DFT results

the asymmetric 113° grain boundary (-1 0 2)/(0 2 -1) in MnP-type NiSi by LAK + Landauer transport (remark: the same calculation in r2SCAN missed its lab check on pure metals' clean boundaries) => RA product 2.21 fΩ m², 1 − T̄ for electrons incident from the (-1 0 2) grain (T̄ = mean transmission probability) 56.1 %, 1 − T̄ for electrons incident from the (0 2 -1) grain (T̄ = mean transmission probability) 54.8 %, Landauer conductance per unit cross-sectional area 0.2505 ×10¹⁵ S/m²
gas-phase reaction Al(C2H5)3 → Al(C2H5) + CH3CH2CH2CH3 by ωB97M-V//PBE0-D3(BJ) (remark: not checked against measurements) => enthalpy change for the reaction at 298 K 117.8 kJ/mol